1. amorphous SiO2 bearing 4.1 fluorine atoms per square nanometer, C atom (in C2H4O; bonded to 3 H and C) of reacted MeCHO (inserted into a surface Si-O bond), surface coverage 0.69 nm⁻²: r2SCAN ΔSCF on r2SCAN+rVV10 geometries (remark: its lab check passed, but had no case like this; one small patch, and a learned potential made the glass; the surface is metastable, as it has a lower form; other products may be lower) C 1s XPS peak position on a binding-energy scale zeroed at the adsorbate-free surface's vacuum level and calibrated with one measured line 290.62 eV